At the r2SCAN meta-GGA level, Fe$_{3}$RuIr$_{4}$ (#51) shows a states at the Fermi level per eV per atom of its element (Fe 3d) of 0.58, a states at the Fermi level per eV per atom of its element (Ru 4d) of 1.04 and a states at the Fermi level per eV per atom of its element (Ir 5d) of 0.56.